DFT results

An O atom (bonded to 3 In and 1 Ga; 3.90 Å from the defect) at interstitial H (charge -1; as a hydroxyl; nearest metals Ga at 2.6 Å, In at 2.7 Å, In at 2.7 Å, Zn at 2.8 Å and Zn at 2.8 Å) in amorphous In-Ga-Zn oxide (In:Ga:Zn = 3:1:2) was studied in LAK on r2SCAN geometries (remark: such values missed their lab check; a learned potential made the glass; metals trap two of the electrons, and in HSE06 such forms are almost never as stable as charge +1; includes a lasting rearrangement of the glass; the sign means little, as η is near 1), where its ¹⁷O QCC (C_Q) equals 0.85 MHz.

An O atom (bonded to 4 In at 2.14 to 2.39 Å) in amorphous In2O3 (a-In2O3) (non-defective cell, melt-quench realization 5) was studied in LAK on r2SCAN geometries (remark: such values missed their lab check; a learned potential made the glass), where its ¹⁷O QCC (C_Q) equals 2.23 MHz.

Within LAK on r2SCAN geometries, an O atom (bonded to 3 In at 2.07 to 2.21 Å) in amorphous indium-zinc oxide (2:1 In:Zn) (non-defective cell, melt-quench realization 6) (remark: such values missed their lab check; a learned potential made the glass) is found to have a ¹⁷O QCC (C_Q) of 4.63 MHz.

Within LAK on r2SCAN geometries, an O atom (bonded to 2 In and 1 Ga; 3.15 Å from the defect) at an O vacancy holding two H (charge +2; as one H on metal and a hydroxyl; the missing O was bonded to 1 In and 2 Ga; nearest metals Ga at 1.8 Å, Ga at 2.0 Å, In at 2.6 Å, In at 3.3 Å and In at 3.3 Å) in amorphous indium-gallium oxide (2:1 In:Ga) (remark: such values missed their lab check; a learned potential made the glass; includes a lasting rearrangement of the glass) is found to have a ¹⁷O QCC (C_Q) of 4.70 MHz.

An O atom (bonded to 1 In and 3 Zn; to 4 Zn without the defect; 2.79 Å from the defect) at interstitial H (charge -1; as H on metal; nearest metals Zn at 1.7 Å, Zn at 1.7 Å, Zn at 2.5 Å, Zn at 2.7 Å and In at 3.0 Å) in amorphous In-Ga-Zn-O (In:Ga:Zn = 2:1:3) was studied in r2SCAN (remark: such values missed their lab check; a learned potential made the glass; usually not the lowest form at this charge; includes a lasting rearrangement of the glass), where its ¹⁷O QCC (C_Q) equals 2.64 MHz and its η (EFG) equals 0.76.

An O atom (bonded to 2 Ga and 1 Zn; 2.88 Å from the defect) at an O vacancy with two H 2.7 and 4.2 Å away (charge +2; as one H on metal and a hydroxyl; the missing O was bonded to 3 Ga; the metals nearest to the vacant site are Ga at 2.0 Å, Ga at 2.1 Å, Ga at 2.4 Å, Ga at 2.8 Å and Ga at 3.4 Å) in amorphous gallium-zinc oxide (5:1 Ga:Zn) was studied in r2SCAN (remark: such values missed their lab check; a learned potential made the glass; the sign means little, as η is near 1), where its ¹⁷O QCC (C_Q) equals -4.55 MHz and its η (EFG) equals 0.95.

Within r2SCAN, an O atom (bonded to 1 In and 3 Zn; 3.10 Å from the defect) at interstitial H (charge +1; as a hydroxyl; nearest metals Zn at 2.5 Å, Zn at 2.5 Å, In at 2.6 Å, Zn at 2.9 Å and Zn at 2.9 Å) in amorphous indium-zinc oxide (1:1 In:Zn) (remark: such values missed their lab check; a learned potential made the glass) is found to have a ¹⁷O QCC (C_Q) of 3.12 MHz and a η (EFG) of 0.36.

Within r2SCAN with semicore states, an O atom (bonded to 1 Ga and 2 Zn at 1.83 to 1.94 Å) in amorphous gallium-zinc oxide (2:1 Ga:Zn) (non-defective cell, melt-quench realization 8) (remark: such values missed their lab check; a learned potential made the glass) is found to have a ¹⁷O QCC (C_Q) of 4.06 MHz.

Within r2SCAN, an O atom (bonded to 2 In and 1 Ga; 2.98 Å from the defect) at an O vacancy with one H 3.0 Å away (charge +1; as H on metal; the missing O was bonded to 2 In and 2 Ga; the metals nearest to the vacant site are In at 2.2 Å, Ga at 2.4 Å, Ga at 2.4 Å, In at 2.8 Å and Ga at 3.4 Å) in amorphous indium-gallium oxide (1:1 In:Ga) (remark: such values missed their lab check; a learned potential made the glass) is found to have a ¹⁷O QCC (C_Q) of -4.64 MHz and a η (EFG) of 0.83.

An O atom (bonded to 1 In and 2 Zn; 1.86 Å from the defect) at an O vacancy holding two H (charge +2; as one H on metal and a hydroxyl; the missing O was bonded to 4 Zn; nearest metals Zn at 1.9 Å, Zn at 1.9 Å, Zn at 2.1 Å, Zn at 3.2 Å and Zn at 3.4 Å) in amorphous indium-zinc oxide (1:3 In:Zn) was studied in HSE06 on r2SCAN geometries (remark: such values missed their lab check; a learned potential made the glass), where its ¹⁷O QCC (C_Q) equals 4.46 MHz.

An O atom (bonded to 4 In; 3.87 Å from the defect) at interstitial H (charge -1; as H on metal; nearest metals Zn at 1.7 Å, In at 1.9 Å, In at 2.3 Å, In at 3.1 Å and In at 3.4 Å) in amorphous indium-zinc oxide (5:1 In:Zn) was studied in HSE06 on r2SCAN geometries (remark: such values missed their lab check; a learned potential made the glass; usually not the lowest form at this charge), where its ¹⁷O QCC (C_Q) equals 2.29 MHz.

Within LAK on r2SCAN geometries, an O atom (neighbours Ga at 1.83 Å (which has 4 O), Zn at 1.92 Å (4 O), Zn at 2.00 Å (3 O); 3.23 Å from the defect) at an O vacancy (charge 0; the missing O was bonded to 4 Zn; nearest metals Zn at 1.8 Å, Zn at 1.8 Å, Zn at 1.9 Å, Zn at 3.0 Å and Ga at 3.3 Å) in amorphous gallium-zinc oxide (1:1 Ga:Zn) (remark: such values missed their lab check; a learned potential made the glass) is found to have a ¹⁷O QCC (C_Q) of 5.10 MHz and a η (EFG) of 0.42.

An O atom (bonded to 2 Ga and 1 Zn at 1.86 to 1.99 Å) in amorphous In-Ga-Zn-O (In:Ga:Zn = 3:2:1) (non-defective cell, melt-quench realization 3) was studied in LAK on r2SCAN geometries (remark: such values missed their lab check; a learned potential made the glass), where its ¹⁷O QCC (C_Q) equals 5.31 MHz.

Within LAK on r2SCAN geometries, an O atom (bonded to 2 In and 1 Zn at 1.94 to 2.24 Å) in amorphous In-Ga-Zn-O (In:Ga:Zn = 5:1:6) (non-defective cell, melt-quench realization 7) (remark: such values missed their lab check; a learned potential made the glass) is found to have a ¹⁷O QCC (C_Q) of 2.96 MHz.

An O atom (bonded to 3 In; 3.44 Å from the defect) at an O vacancy holding one H (charge -1; as H on metal; the missing O was bonded to 1 In and 2 Ga; nearest metals Ga at 1.5 Å, In at 1.6 Å, Ga at 2.3 Å, Ga at 3.3 Å and In at 3.4 Å) in amorphous In-Ga oxide (In:Ga = 1:2) was studied in HSE06 on r2SCAN geometries (remark: such values missed their lab check; a learned potential made the glass; metals trap two of the electrons, and in HSE06 such forms are almost never as stable as charge +1), where its ¹⁷O QCC (C_Q) equals 5.03 MHz.

Within LAK on r2SCAN geometries, an O atom (neighbours Zn at 1.98 Å (which has 4 O), Zn at 2.00 Å (4 O), Zn at 2.11 Å (2 O), In at 2.11 Å (5 O); H at 2.30 Å; 2.3 Å from the defect) at an O vacancy with one H 2.3 Å away (charge -1; as H on metal; the missing O was bonded to 1 In and 4 Zn; the metals nearest to the vacant site are Zn at 1.5 Å, Zn at 1.7 Å, Zn at 2.0 Å, Zn at 2.4 Å and In at 2.4 Å) in amorphous indium-zinc oxide (1:5 In:Zn) (remark: such values missed their lab check; a learned potential made the glass; it may ionize in a larger cell; metals trap two of the electrons, and in HSE06 such forms are almost never as stable as charge +1; the sign means little, as η is near 1) is found to have a ¹⁷O QCC (C_Q) of 2.09 MHz and a η (EFG) of 0.90.

Within r2SCAN, an O atom (neighbours Ga at 1.86 Å (which has 4 O), Ga at 1.91 Å (3 O), Zn at 1.99 Å (4 O); 2.02 Å from the defect) at an O vacancy (charge 0; the missing O was bonded to 1 Ga and 3 Zn; nearest metals Ga at 1.4 Å, Zn at 2.0 Å, Zn at 2.4 Å, Zn at 2.5 Å and Ga at 3.4 Å) in amorphous Ga-Zn oxide (Ga:Zn = 1:2) (remark: such values missed their lab check; a learned potential made the glass; includes a lasting rearrangement of the glass) is found to have a ¹⁷O QCC (C_Q) of 3.11 MHz and a η (EFG) of 0.40.

Within HSE06 on r2SCAN geometries, an O atom (bonded to 2 Ga and 1 Zn; 2.02 Å from the defect) at an O vacancy (charge 0; the missing O was bonded to 1 In, 1 Ga and 1 Zn; nearest metals Ga at 1.5 Å, In at 1.8 Å, Zn at 2.5 Å, Ga at 3.3 Å and Ga at 3.5 Å) in amorphous In-Ga-Zn oxide (In:Ga:Zn = 1:4:1) (remark: such values missed their lab check; a learned potential made the glass) is found to have a ¹⁷O QCC (C_Q) of 5.88 MHz.

An O atom (bonded to 1 In and 2 Ga; 3.30 Å from the defect) at an O vacancy (charge 0; the missing O was bonded to 1 In and 2 Ga; nearest metals Ga at 1.6 Å, Ga at 1.6 Å, In at 2.9 Å, Ga at 3.1 Å and Zn at 3.1 Å) in amorphous In-Ga-Zn-O (In:Ga:Zn = 1:2:1) was studied in HSE06 on r2SCAN geometries (remark: such values missed their lab check; a learned potential made the glass), where its ¹⁷O QCC (C_Q) equals 6.25 MHz.

An O atom (bonded to 1 Ga and 2 Zn; 3.20 Å from the defect) at interstitial H (charge -1; as a hydroxyl; nearest metals Zn at 2.3 Å, Zn at 2.5 Å, Zn at 2.8 Å, Zn at 3.0 Å and Zn at 3.4 Å) in amorphous gallium-zinc oxide (1:5 Ga:Zn) was studied in r2SCAN (remark: such values missed their lab check; a learned potential made the glass; metals trap two of the electrons, and in HSE06 such forms are almost never as stable as charge +1; includes a lasting rearrangement of the glass), where its ¹⁷O QCC (C_Q) equals 4.62 MHz and its η (EFG) equals 0.36.

An O atom (bonded to 3 In; 3.23 Å from the defect) at an O vacancy (charge 0; the missing O was bonded to 4 In; nearest metals In at 1.8 Å, In at 2.0 Å, In at 2.4 Å, In at 2.7 Å and In at 3.6 Å) in amorphous In-Ga-Zn-O (In:Ga:Zn = 4:1:1) was studied in HSE06 on r2SCAN geometries (remark: such values missed their lab check; a learned potential made the glass; it may ionize in a larger cell), where its ¹⁷O QCC (C_Q) equals 4.57 MHz.

An O atom (bonded to 3 Ga at 1.84 to 1.92 Å) in amorphous Ga2O3 (a-Ga2O3) (non-defective cell, melt-quench realization 6) was studied in LAK on r2SCAN geometries (remark: such values missed their lab check; a learned potential made the glass), where its ¹⁷O QCC (C_Q) equals 5.04 MHz.

Within LAK on r2SCAN geometries, an O atom (bonded to 1 Ga and 3 Zn; 3.09 Å from the defect) (the higher in coupling of 2 such) at an O vacancy (charge 0; the missing O was bonded to 1 Ga and 3 Zn; nearest metals Zn at 1.4 Å, Ga at 1.6 Å, Zn at 2.4 Å, Zn at 2.6 Å and Zn at 3.3 Å) in amorphous In-Ga-Zn-O (In:Ga:Zn = 1:3:6) (remark: such values missed their lab check; a learned potential made the glass; includes a lasting rearrangement of the glass) is found to have a ¹⁷O QCC (C_Q) of 2.87 MHz.

An O atom (bonded to 3 Ga; 2.59 Å from the defect) at an O vacancy holding one H (charge +1; as H on metal; the missing O was bonded to 2 In and 2 Ga; nearest metals In at 2.1 Å, Ga at 2.2 Å, Ga at 2.4 Å, In at 2.5 Å and Zn at 2.9 Å) in amorphous In-Ga-Zn-O (In:Ga:Zn = 2:3:1) was studied in r2SCAN (remark: such values missed their lab check; a learned potential made the glass), where its ¹⁷O QCC (C_Q) equals 5.34 MHz and its η (EFG) equals 0.33.

An O atom (bonded to 2 In, 1 Ga and 1 Zn; 3.38 Å from the defect) at an O vacancy (charge +2; the missing O was bonded to 1 In, 1 Ga and 1 Zn; nearest metals Ga at 2.4 Å, In at 2.5 Å, Zn at 2.6 Å, Ga at 2.8 Å and Zn at 3.3 Å) in a-InGaZnO4 at a low density of 5.24 g/cm³ was studied in HSE06 on r2SCAN geometries (remark: such values missed their lab check; a learned potential made the glass), where its ¹⁷O QCC (C_Q) equals -2.25 MHz.

Within LAK on r2SCAN geometries, an O atom (bonded to 1 In and 3 Ga at 1.92 to 2.27 Å) in amorphous indium-gallium oxide (1:5 In:Ga) (non-defective cell, melt-quench realization 7) (remark: such values missed their lab check; a learned potential made the glass) is found to have a ¹⁷O QCC (C_Q) of -1.76 MHz.

Within r2SCAN with semicore states, an O atom (bonded to 4 In at 2.11 to 2.14 Å) in amorphous In-Ga-Zn-O (In:Ga:Zn = 5:1:3) (non-defective cell, melt-quench realization 6) (remark: such values missed their lab check; a learned potential made the glass) is found to have a ¹⁷O QCC (C_Q) of 1.76 MHz.

Within LAK on r2SCAN geometries, an O atom (bonded to 3 In; 3.67 Å from the defect) at two interstitial H from a split H2 (charge 0; as one H on metal and a hydroxyl; the metals nearest to either H are In at 1.7 Å, Zn at 2.5 Å, Ga at 2.6 Å, In at 2.6 Å and Ga at 3.0 Å) in amorphous In-Ga-Zn-O (In:Ga:Zn = 2:1:1) (remark: such values missed their lab check; a learned potential made the glass; the structure isn't a minimum in HSE06) is found to have a ¹⁷O QCC (C_Q) of 5.28 MHz.

Within LAK on r2SCAN geometries, an O atom (bonded to 2 In and 2 Zn; 3.89 Å from the defect) at interstitial H (charge -1; as a hydroxyl; nearest metals In at 2.5 Å, In at 2.6 Å, In at 2.8 Å, In at 2.9 Å and In at 3.3 Å) in amorphous indium-zinc oxide (1:2 In:Zn) (remark: such values missed their lab check; a learned potential made the glass; metals trap two of the electrons, and in HSE06 such forms are almost never as stable as charge +1; includes a lasting rearrangement of the glass; the sign means little, as η is near 1) is found to have a ¹⁷O QCC (C_Q) of 1.14 MHz.

An O atom (bonded to 3 In at 2.06 to 2.11 Å) in amorphous In-Ga-Zn oxide (In:Ga:Zn = 10:1:1) (defect-free, quenched sample 5) was studied in r2SCAN with semicore states (remark: such values missed their lab check; a learned potential made the glass), where its ¹⁷O QCC (C_Q) equals 4.00 MHz.